{"compound": "reaction Zn(C2H5)(hfac)* → Zn(hfac)* + C2H5* on Rh(111)", "system": "hfac: hexafluoroacetylacetonate", "method": "harmonic transition-state theory on rev-vdW-DF2", "remark": "this method missed its lab check on barriers", "lg(k_fwd/s⁻¹) at 200 °C": 11.3, "lg(k_fwd/s⁻¹) at 300 °C": 11.5, "lg(k_fwd/s⁻¹) at 400 °C": 11.7, "common logarithm of the rate constant of the back reaction in s⁻¹ per site, at 300 °C and unit coverages": 10.7, "log10 of the probability of reaction per surface impingement from the gas at 300 °C": 0.0}
{"compound": "a 5-atom Sn cluster on Ru(0001)", "system": "lowest form found, unreacted with the surface", "method": "GGA-PBEsol", "remark": "the same calculation in r2SCAN+rVV10 missed its lab check; the program warned about an electronic state", "binding energy per atom relative to free atoms (positive = bound) [eV]": 4.97}
{"compound": "gallium-doped 4H-SiC (P6_3mc) containing 3.0×10²¹ cm⁻³ of substitutional Ga_C (6.25% of that sublattice)", "system": "periodic array of neutral dopants, site beside 4 Si (hexagonal), at the undoped r2SCAN lattice, a competing form, moved to the site beside 4 Si (quasi-cubic), site symmetry 3m", "method": "r²SCAN", "remark": "not checked against measurements", "relative energy ΔE with respect to the lowest-energy configuration of site symmetry 3m [eV]": 0.07, "mean bond distance between the gallium atom and its first neighbours [Å]": 2.128, "shortest Ga nearest-neighbor distance [Å]": 2.111, "max. Ga NN distance [Å]": 2.134, "Ga offset from the regular lattice position [Å]": 0.10}
{"compound": "a-InGaZnO (In:Ga:Zn = 2:1:3)", "system": "In atom (neighbours O at 2.08, 2.10, 2.14, 2.16 and 2.16 Å; nearest metal Zn at 2.93 Å; 5.45 Å from the defect) at an O vacancy (charge +1; the missing O was bonded to 2 In and 2 Zn; nearest metals In at 1.8 Å, Zn at 1.8 Å, Zn at 2.4 Å, In at 2.4 Å and Zn at 3.7 Å)", "method": "HSE06 on r2SCAN geometries", "remark": "not checked against measurements; a learned potential made the glass; it may ionize in a larger cell; this method's Ga and In couplings were 30 to 70% too small in two measured radicals; the isotropic part lacks core polarization; this form is never the stable one in HSE06", "a_iso(¹¹⁵In) [MHz]": 54.5, "¹¹⁵In hyperfine interaction along the principal axis of weakest coupling [MHz]": 51.2, "A_mid(¹¹⁵In) (hyperfine principal value of intermediate magnitude) [MHz]": 51.7, "¹¹⁵In A-tensor principal value (largest by absolute value) [MHz]": 60.6}
{"compound": "*Al(CH3)3I → *Al(CH3)3 + *I over Cu(111)", "method": "harmonic transition-state theory on RPBE//rev-vdW-DF2", "remark": "an adsorbate has partly split; only an estimate, as no saddle converged", "lg(k_fwd/s⁻¹) at 200 °C": 12.0, "lg(k_fwd/s⁻¹) at 300 °C": 12.1, "lg(k_fwd/s⁻¹) at 400 °C": 12.2}
{"compound": "bare tungsten(110)", "system": "reaction [C4H10O3P]* + MoCl5 → Cl* + [C4H10O3P]MoCl4* at a full inhibitor layer of butylphosphonic acid (bound by BuPO3H2 → PC4H10O3* + ½ H2; 5.4 per nm²), less one molecule per cell,, in-plane cell area 1.48 nm²", "method": "optB88-vdW//r2SCAN+rVV10", "remark": "not checked against measurements; the reference layer relaxed to a lower form; the top may be a constrained point on the way into the layer", "ΔETS (vs. separated reactants) [eV]": -1.99}
{"compound": "otherwise H-covered Si(110)", "system": "reaction SiH3Cl(g) → SiH3* + Cl* (dissociative adsorption) at two top atoms that surface each other across a trough (bare Si and bare Si), 1.25 nm² cell", "method": "RPBE//r2SCAN+rVV10", "remark": "r2SCAN+rVV10 missed its lab check on barriers", "activation barrier relative to the adsorbed state [eV]": 0.59, "relative energy of the transition state (zero = separated reactants) [eV]": 0.74, "ΔE‡_rev [eV]": 2.37, "overall barrier height, largest energy difference between any state and a later, higher one [eV]": 0.74}
{"compound": "gaseous Ru(C2H4)⁺", "system": "quartet, cation of: (ethylene)ruthenium", "method": "PBE0-D3(BJ)//ωB97X-D3(BJ)", "remark": "the doublet is spin-contaminated, so the true gap may differ much", "electronic energy difference E(doublet) − E(quartet) [eV]": 0.55}
{"compound": "free-standing pristine h-BN monolayer with one Nb adatom", "system": "at its adsorption site", "method": "r2SCAN+rVV10", "remark": "this method missed its lab check", "out-of-plane distance from the center plane of the sheet [Å]": 2.37}
{"compound": "TiN(111) + 1 ML O (next-layer N sites) + 1/3 ML H (on O)", "system": "reaction Mo(cht)(CO)3 → Mo(cht)(CO)2* + CO (Mo(cht)(CO)3 = tricarbonyl(cycloheptatriene)molybdenum), in-plane cell area 0.93 nm²", "method": "rev-vdW-DF2//r2SCAN+rVV10", "remark": "r2SCAN+rVV10 missed its lab check on barriers; a higher saddle may lie on the way", "activation energy from the adsorbed state [eV]": 1.69, "ΔETS (vs. separated reactants) [eV]": 0.86}
{"compound": "amorphous phase of InGaZnO4 (270 K/ps quench)", "system": "O atom (bonded to 2 In and 2 Zn; 3.39 Å from the defect) at interstitial H (charge +1; as a hydroxyl; nearest metals In at 2.5 Å, Zn at 2.5 Å, Zn at 2.7 Å, Zn at 2.7 Å and In at 2.7 Å)", "method": "HSE06 on r2SCAN geometries", "remark": "such values missed their lab check; a learned potential made the glass", "nuclear quadrupole coupling constant C_Q of ¹⁷O [MHz]": -2.40}
{"compound": "first intermediate in the aqueous cleavage of the Si-O bond of Si(OH)3-OSn(OH)3 (a cluster model of a silicate of Sn) by water (helped by H3PO4)", "system": "3 further explicit waters, etchant at 1 mol/L, associative path; at this point: adduct", "method": "ωB97M-V/SMD//B3LYP-D4", "Wiberg bond order between the central Si and the leaving O": 0.72, "intrinsic atomic orbital partial charge on the central silicon atom [e]": 1.87, "IAO partial charge of the leaving oxygen atom [e]": -1.01}
{"compound": "TiO2:Al (rutile, 2 Al_Ti + 1 V_O in 8 f.u.)", "system": "lowest-energy config. found, (100) film, ε_biaxial = +2%, SG P1", "method": "GGA-PBEsol", "remark": "not checked against measurements", "strain energy relative to the unstrained cell [meV per formula unit]": 21.1, "average biaxial stress (+ tensile, − compressive) [GPa]": 5.5}
{"compound": "the (1 1 12)[1-10] symmetric tilt grain boundary in C11b WSi2", "method": "GGA-PBEsol", "remark": "not checked against measurements", "interfacial work of separation [J/m²]": 3.22}
{"compound": "[Pd(NH3)2(H2O)2]²⁺ in aqueous solution", "system": "square-planar geometry, singlet state", "method": "B3LYP-D4/C-PCM with no outer waters", "highest vibrational wavenumber in the harmonic approximation [1/cm]": 3783}
{"compound": "a shorted capacitor of wurtzite Al0.67Sc0.33N (0001) between Ru-ended RuAl(001) electrodes", "system": "8 cation planes thick, ordered alloy with zigzag chains of the rarer cation, CsCl-type RuAl strained to fit the film, abrupt single-domain model", "method": "r2SCAN+rVV10", "remark": "not checked against measurements; the electrode is strained by up to 5.5%", "out-of-plane electric field in the film (negative when opposite to the polarization) [MV/cm]": -3.7}
{"compound": "O_i defect in amorphous In-Ga oxide, cation ratio In:Ga = 2:1", "system": "peroxide dumbbell when relaxed at charge 0, O–Ga 1.96/2.23 Å at one end, O–Ga 1.96 Å and O–In 2.28 Å at the other", "method": "r²SCAN", "remark": "a learned potential made the glass; not checked against measurements, and a related check on crystals missed; the RPA puts such levels lower in energy; one site in one model", "(0/-2) defect level below the bottom of the conduction band [eV]": 0.55}
{"compound": "C solute at a symmetric Σ11 (113)/[1-10] tilt boundary in BCC Mo", "system": "interstitial dopant, areal concentration 3.04×10¹⁸ m⁻²", "method": "r²SCAN", "minimum C-Mo internuclear distance [Å]": 2.18, "QTAIM (Bader) atomic charge of the C solute [e]": -1.57, "grain boundary expansion relative to the clean boundary, measured along the boundary normal [Å]": 0.05}
{"compound": "AlNi", "space_group": "Pm-3m, no. 221", "system": "shear displacement by [001] across the (110) plane, 3% out-of-plane compression, with work against the resulting constant stress counted in the energy", "method": "PBEsol on r2SCAN geometries", "remark": "not checked against measurements", "γ_usf with in-plane atomic positions held fixed and relaxation along the plane normal [mJ/m²]": 1691}
{"compound": "single ruthenium atom adsorbed on the aluminum-terminated (100) face of RuAl in the CsCl structure", "system": "unreconstructed surface, lowest-energy termination", "method": "RPBE", "remark": "not checked against measurements; uses lower magnetic states in which it wasn't relaxed", "E_form^eff (T = 300 °C, vs. bulk crystal at exact stoichiometry) [eV]": 1.37}
{"compound": "titanium-doped tetragonal-phase Hf0.5Zr0.5O2 (P42/nmc), doping level 12.5% of cation sites", "system": "zero stress, one Hf14Zr14Ti4O64 special quasirandom structure (SQS)", "method": "LDA", "remark": "not checked against measurements; the tetragonal cell is distorted, and is tetragonal only on average", "mean high-frequency relative permittivity": 5.56}
{"compound": "the aqueous equilibrium [PtCl2(OH)2(H2O)2] ⇌ [PtCl2(OH)3(H2O)]⁻ + H⁺", "method": "DLPNO-CCSD(T)/CBS//B3LYP-D4 plus ωB97M-V/SMD solvation with no outer waters and a literature proton hydration energy", "remark": "the same calculation in ωB97M-V/SMD missed its lab check; the method's mean absolute error on like measurements is 4.4 log units", "acid dissociation constant (pKa) at 25 °C": 3.4}
{"compound": "amorphous Al2O3 with 7.2 OH per nm²", "system": "trichloro(propyl)silane adsorbed, 1.11 nm² cell", "method": "HSE06-D3(BJ)//r2SCAN+rVV10", "remark": "not checked against measurements; includes a surface proton's move; one patch of a glass that a learned potential made; the slab has a lower form", "adsorption energy of the intact molecule, negative when bound [eV]": -1.08}
{"compound": "gas-phase dissociation SiEt⁻ → Si⁻ + C2H5", "method": "ωB97M-V//ωB97X-D3(BJ)", "remark": "not checked against measurements", "D(0 K) [eV]": 2.32}